DFT results

Calculations on the (010) surface of Cd5SeTe4 (R3m) (4.5 Å film) with DFT-PBEsol yield a surface energy σ of 0.24 J m⁻².
With DFT-PBEsol, we obtain for a (0 1 0)-oriented surface of Sr₂HfZrN₄ (C2/m) (5.0 Å thick film) a surface energy σ of 2.00 J m⁻².
Calculations on a (1 1 0)-oriented surface of roquesite (CuInS₂) (7.9 Å thick film) with SevenNet-l3i5+D3(BJ) (machine-learned potential) yield a surface energy σ of 0.66 J m⁻².
Calculations on a (10-10)-oriented surface of IrCo (P6₃/mmc) (4.6 Å thick film) with SevenNet-0 (machine-learned potential) (remark: not the ground state) yield a surface energy σ of 1.64 J m⁻².
With DFT-r2SCAN, we obtain for a (11-20)-oriented surface of TaNbP₂ (P-6m2) (5.0 Å thick film) (remark: doubtful: it includes the strain energy of another functional's geometry) a surface energy σ of 2.39 J m⁻².
With DFT (LDA), we obtain for a (0 1 0)-oriented surface of InGa₂As₃ (Imm2) (18.3 Å thick film) a surface energy σ of 0.77 J m⁻².
With rSCAN, we obtain for a (11-20)-oriented surface of Ga₂AlP₂As (P3m1) (3.9 Å thick film) (remark: doubtful: it includes the strain energy of another functional's geometry) a surface energy σ of 0.68 J m⁻².
With PET-OMat-S (machine-learned potential), we obtain for a (11-20)-oriented surface of AgAl (P-6m2) (5.8 Å thick film) a surface energy σ of 0.78 J m⁻².
With SevenNet-l3i5 (machine-learned potential), we obtain for a (11-20)-oriented surface of CoNiSi₄ (R-3m) (5.7 Å thick film) a surface energy σ of 1.49 J m⁻².
Calculations on a (0001)-oriented surface of hcp Ru (12.9 Å thick film) with PET-OMat-S (machine-learned potential) yield a surface energy σ of 2.46 J m⁻².
With DFT-PBE, we obtain for a (1 1 1)-oriented surface of PtCu₃ (Pm-3m) (6.5 Å thick film) a surface energy σ of 1.41 J m⁻².
With MACE-MPA-0 (machine-learned potential), we obtain for the (100) surface of CuNbO3 (C2/m) (5.1 Å film) a surface energy σ of 0.32 J m⁻².